First-principles data

With HSE06, we obtain for Al5Mn2Mo in I4/mmm (under uniaxial strain of -4.5% in the [100] direction, other dimensions fixed) a computed band gap of 0.00 eV.
With EAM (force field), we obtain for TaWNiAl in F-43m (remark: without LO-TO splitting) a highest zone-center phonon frequency of 249 cm⁻¹.